First-principles data

- LaLuS3 (Cmcm, No. 63): r²SCAN electric field gradient (EFG) V_zz at lanthanum nuclei -5.85 ×10²¹ V/m², η_Q(La) 0.60, magnitude of the La quadrupole coupling constant 29.1 MHz, highest-frequency La NQR line 6.01 MHz, electric field gradient (EFG) V_zz at lutetium nuclei -8.57 ×10²¹ V/m², η_Q(Lu) 0.51